First-principles data

compound, case, method, remark, "Fermi energy, from the orthorhombic HfO2 VBM, at which charge states +3 and +1 are equally stable [eV]"
V_O–Cl complex near the o-HfO2(100)/a-SiO2 interface, "0.3 Å from interface 1, on the orthorhombic HfO2 side", DFT-HSE06, one site in one model; the passivant doesn't stay bonded at the defect; includes a wider rearrangement of the stack; its depth differs with its charge; this method missed its lab check, 1.54